Simulation summary

SiGe5 (I-4m2) was studied in DFT-PBEsol, where its computed band gap equals 0.33 eV.
Ga2PAs (P3m1) (P3m1 order with 33% unlike pairs) was studied in PET-OMat-S (machine-learned potential), where its energy relative to the P3m1 order with 17% unlike pairs equals 0.169 meV/atom.
ordered GaAs0.5Sb0.5 (R3m) was studied in DFT (LDA), where its volume equals 25.0 Å³ per atom.
L12 AgAu3 (+1% biaxial strain in the (001) plane) was studied in EAM (force field), where its energy relative to the unstrained cell equals 0.886 meV/atom and its mean in-plane stress, positive in tension equals 0.816 GPa.
Within DFT-PBE, the zirconium vanadium nitride ZrVN2 (P-3m1) (-4.5% biaxial strain in the (0001) plane) is found to have a density of states within about 0.2 eV of the Fermi level of 0.543 states/eV per atom and a mean Fermi velocity of 3.831 10⁵ m/s.
Within DFT-HSE06, ilmenite-type manganese metagermanate (at 10 GPa) is found to have a net moment of 0.00 μB per atom.
intermetallic FeCoNi2 (R-3m) was studied in DFT-PBE, where its net moment equals 1.34 μB per atom.
SnPbSSe (P3m1) was studied in DFT (LDA) (remark: without LO-TO splitting), where its top optical phonon equals 212 cm⁻¹.